Calculated properties

DFT-PBEsol predicts that Hf randomly substituted for Ir in Ir (iridium) (Fm-3m, #225) (12.0 defects per 100 lattice sites) has a typical nearest-neighbor distance d(Hf–Hf) of 2.95 Å, a typical nearest-neighbor distance from Hf to Ir of 2.68 Å and a typical nearest-neighbor distance d(Ir–Ir) of 2.68 Å.